DFT results

Calculations on a neutral lanthanum antisite on the barium site in BaLaTe2 (space group R3m) (28-atom cell, from the pure elements) with r2SCAN+SOC (remark: doubtful: it includes the strain energy of another functional's geometry) yield a formation energy of 0.65 eV.
With r²SCAN, we obtain for a neutral copper antisite on the gold site in Pt2Au2Cu3 (space group P-1) (28-atom cell) a mean outward shift of the defect site's first shell of neighbours of -0.050 Å and a largest shift of a host atom of 0.090 Å.
With rVV10, we obtain for a neutral vacancy on the sulfur sublattice (site 1 of 7) in Nb3MoS7Se (space group R3m) (36-atom cell, from the pure elements) a formation energy of 3.28 eV.
Calculations on Au3InBi (space group P3m1) with r²SCAN yield a lattice constant a of 4.638 Å, a lattice constant c of 6.231 Å, a density of 13.09 g/cm³, a mean distance to the nearest neighbour of 2.803 Å and a mean distance from Bi to its 11 nearest neighbours of 3.245 Å.
Calculations on the (0001) facet of Ni2ZnAl2 (space group P-3m1) (9.7 Å film) with r²SCAN yield a density of states within about 0.2 eV of the Fermi level of 0.441 states/eV per atom.
Calculations on selenium at the oxygen position (5-fold site) in tristrontium silicate (Sr3SiO5) (space group P4/ncc) (1 in 20) with r2SCAN+D3(BJ)-ATM yield a substitution energy of 3.28 eV.
With evGW@r2SCAN, we obtain for yttrium at the lanthanum position in lanthanum indate (LaInO3) (space group P63/mmc) (1 in 6) a computed widest gap near the Fermi level of 3.982 eV and a computed gap between filled and empty levels of 3.982 eV.
With r2SCAN-L, we obtain for the (100) facet of zinc oxide (ZnO) (space group Pnma) (8.5 Å film) a computed band gap of 1.33 eV. When bulk ZnO (wurtzite, P63mc) is measured, the band gap is 3.37 eV (bulk).
With GGA-PBEsol, we obtain for a neutral vacancy on the yttrium sublattice in YScB4 (space group P6/mmm) (24-atom cell) a density of states within about 0.4 eV of the Fermi level of 0.289 states/eV per atom.
With r²SCAN, we obtain for iridium at the tantalum position in TiAl3-type TaPd3 (1 in 9) a lattice constant a of 3.897 Å, a lattice constant c of 7.968 Å, a mean distance from the doped site to its 12 nearest neighbours of 2.782 Å and a change in volume per atom of -0.374 %.
Calculations on a neutral Rh vacancy (site 2 of 3) in La2Rh4ZnGa3 (space group P-4m2) (30-atom cell, from the pure elements) with SevenNet-l3i5 (machine-learned potential) yield a formation energy of 1.24 eV.
Calculations on Au2AlGaS4 (space group I222) with r2SCAN+D3(BJ) yield a formation energy of -0.73 eV/atom.
With r²SCAN, we obtain for the (100) facet of stannite-type Cu2CdSiTe4 (9.1 Å film) (remark: doubtful: the cells may differ in a second way, such as a distortion that only some of them made, so their differences needn't come from the stated change) an electron affinity of 4.58 eV.
With rVV10, we obtain for a 2D sheet of aluminum thiophosphate (AlPS4) (space group C2/m) (2 layers) an ionization potential of 6.27 eV.
With GGA-PBEsol, we obtain for the (100) facet of Pb3S2Se (space group P21/m) (14.6 Å film) an ionization potential of 4.66 eV.
With r2SCAN+rVV10+SOC, we obtain for Sn substituting for Ge (5-fold site) in LaCoGe3 (space group I4mm) (1 in 15) a density of states within about 0.4 eV of the Fermi level of 0.376 states/eV per atom.